DFT results

Task: estimate the r²SCAN result for Ga3Mg (Pm-3m, #221).
Answer: interband ε2 (3 eV) 8.3 and interband ε2 (5 eV) 1.8

Q: What does r²SCAN give for MnCuSb2 (P-3m1)?
A: The interband ε2 (0.5 eV) is 57, the interband ε2 (0.75 eV) is 60, the interband ε2 (1 eV) is 44, the interband ε2 (1.25 eV) is 35, the interband ε2 (1.5 eV) is 33 and the interband ε2 (2 eV) is 25.

Task: estimate the r²SCAN result for Cu3GeS4 (Pmn21, #31).
Answer: interband ε2 (0.5 eV) 21, interband ε2 (0.75 eV) 12, interband ε2 (1 eV) 4.8, interband ε2 (1.25 eV) 1.2, interband ε2 (1.5 eV) 0.66 and interband ε2 (2 eV) 0.70

Task: estimate the r²SCAN result for Hf3RuN (Cmcm).
Answer: interband ε2 (0.5 eV) 55, interband ε2 (0.75 eV) 39, interband ε2 (1 eV) 31, interband ε2 (1.25 eV) 25, interband ε2 (1.5 eV) 25 and interband ε2 (2 eV) 18

Q: What does r²SCAN give for Ba5GeSi2 (I4/mcm, #140)?
A: The interband ε2 (0.5 eV) is 8.7, the interband ε2 (0.75 eV) is 10, the interband ε2 (1 eV) is 15, the interband ε2 (1.25 eV) is 12, the interband ε2 (1.5 eV) is 16 and the interband ε2 (2 eV) is 14.

Q: What does r²SCAN give for In6AuCa (P4/mmm, #123)?
A: The interband ε2 (0.5 eV) is 54, the interband ε2 (0.75 eV) is 38, the interband ε2 (1 eV) is 40, the interband ε2 (1.25 eV) is 38, the interband ε2 (1.5 eV) is 39 and the interband ε2 (2 eV) is 29.

Task: estimate the r²SCAN result for VRhIr4 (Cmmm).
Answer: interband ε2 (0.5 eV) 147, interband ε2 (0.75 eV) 119, interband ε2 (1 eV) 75, interband ε2 (1.25 eV) 69, interband ε2 (1.5 eV) 56 and interband ε2 (2 eV) 46

Task: estimate the r²SCAN result for SnAg2Pd9 (P4/mmm, #123).
Answer: interband ε2 (0.5 eV) 174, interband ε2 (0.75 eV) 63, interband ε2 (1 eV) 39, interband ε2 (1.25 eV) 29, interband ε2 (1.5 eV) 23 and interband ε2 (2 eV) 16

Q: What does r²SCAN give for Ni2TaB4 (Immm, #71)?
A: The interband ε2 (3 eV) is 14 and the interband ε2 (5 eV) is 11.

Task: estimate the r²SCAN result for AuSb2As (Cm, #8).
Answer: interband ε2 (0.5 eV) 46, interband ε2 (0.75 eV) 65, interband ε2 (1 eV) 50, interband ε2 (1.25 eV) 42, interband ε2 (1.5 eV) 38 and interband ε2 (2 eV) 32

Q: What does r²SCAN give for Tc2TaHf (Fm-3m, #225)?
A: The interband ε2 (3 eV) is 27 and the interband ε2 (5 eV) is 13.

Task: estimate the r²SCAN result for Sc5PSe5 (C2/m, #12).
Answer: interband ε2 (3 eV) 7.5 and interband ε2 (5 eV) 8.0

Q: What does r²SCAN give for Ca2MgAg (Amm2)?
A: The interband ε2 (3 eV) is 1.7 and the interband ε2 (5 eV) is 3.2.

Task: estimate the r²SCAN result for CoMg4La (Pmma, #51).
Answer: interband ε2 (0.5 eV) 71, interband ε2 (0.75 eV) 49, interband ε2 (1 eV) 35, interband ε2 (1.25 eV) 29, interband ε2 (1.5 eV) 25 and interband ε2 (2 eV) 20

Task: estimate the r2SCAN+rVV10 result for TiAsSe4 (C2/m, #12).
Answer: interband ε2 (3 eV) 7.0 and interband ε2 (5 eV) 13

Task: estimate the r2SCAN+rVV10 result for Sn4BiTe2Se (P2/m, #10).
Answer: interband ε2 (0.5 eV) 26, interband ε2 (0.75 eV) 17, interband ε2 (1 eV) 34, interband ε2 (1.25 eV) 73, interband ε2 (1.5 eV) 67 and interband ε2 (2 eV) 35

Q: What does r²SCAN give for SnRhSc (P-62m, #189)?
A: The interband ε2 (3 eV) is 17 and the interband ε2 (5 eV) is 9.6.

Task: estimate the r²SCAN result for Ta3B2P (P63/mmc, #194).
Answer: interband ε2 (0.5 eV) 53, interband ε2 (0.75 eV) 44, interband ε2 (1 eV) 37, interband ε2 (1.25 eV) 30, interband ε2 (1.5 eV) 25 and interband ε2 (2 eV) 19

Q: What does r²SCAN give for SnIrO4 (Cmmm)?
A: The interband ε2 (0.5 eV) is 13, the interband ε2 (0.75 eV) is 8.6, the interband ε2 (1 eV) is 3.2, the interband ε2 (1.25 eV) is 1.6, the interband ε2 (1.5 eV) is 0.85 and the interband ε2 (2 eV) is 0.28.

Task: estimate the r²SCAN result for In4AuPt (P4/mmm, #123).
Answer: interband ε2 (3 eV) 11 and interband ε2 (5 eV) 4.3

Q: What does r²SCAN give for SnGaAu4 (C2/m, #12)?
A: The interband ε2 (0.5 eV) is 92, the interband ε2 (0.75 eV) is 57, the interband ε2 (1 eV) is 32, the interband ε2 (1.25 eV) is 28, the interband ε2 (1.5 eV) is 27 and the interband ε2 (2 eV) is 17.

Task: estimate the r²SCAN result for InAg2Sr (P63/mmc, #194).
Answer: interband ε2 (3 eV) 5.0 and interband ε2 (5 eV) 4.3

Task: estimate the r²SCAN result for Al3Ru (Cmcm, #63).
Answer: interband ε2 (3 eV) 14 and interband ε2 (5 eV) 14

Q: What does r²SCAN give for Pb2Pd (I4/mcm, #140)?
A: The interband ε2 (0.5 eV) is 87, the interband ε2 (0.75 eV) is 56, the interband ε2 (1 eV) is 48, the interband ε2 (1.25 eV) is 47, the interband ε2 (1.5 eV) is 35 and the interband ε2 (2 eV) is 21.

Task: estimate the r²SCAN result for GaIr2Sc (Fm-3m, #225).
Answer: interband ε2 (3 eV) 11 and interband ε2 (5 eV) 16

Q: What does r²SCAN give for Al2AgZr2 (P4/mbm, #127)?
A: The interband ε2 (3 eV) is 11 and the interband ε2 (5 eV) is 8.4.

Q: What does r²SCAN give for Pd2LuSi2 (I4/mmm, #139)?
A: The interband ε2 (3 eV) is 7.7 and the interband ε2 (5 eV) is 7.6.

Task: estimate the r²SCAN result for Ga3In2Ba3 (P63/mmc, #194).
Answer: interband ε2 (0.5 eV) 30, interband ε2 (0.75 eV) 19, interband ε2 (1 eV) 20, interband ε2 (1.25 eV) 28, interband ε2 (1.5 eV) 22 and interband ε2 (2 eV) 21

Task: estimate the r²SCAN result for PdZrMg (P-62m, #189).
Answer: interband ε2 (3 eV) 11 and interband ε2 (5 eV) 7.3

Q: What does r²SCAN give for Heusler TiMnCo2 (Fm-3m)?
A: The interband ε2 (3 eV) is 29 and the interband ε2 (5 eV) is 7.5.

Q: What does r²SCAN give for Ta4GeC2 (Cmcm, #63)?
A: The interband ε2 (3 eV) is 15 and the interband ε2 (5 eV) is 11.

Q: What does r²SCAN give for Au2NiLa2 (C2/m, #12)?
A: The interband ε2 (0.5 eV) is 77, the interband ε2 (0.75 eV) is 51, the interband ε2 (1 eV) is 37, the interband ε2 (1.25 eV) is 27, the interband ε2 (1.5 eV) is 21 and the interband ε2 (2 eV) is 16.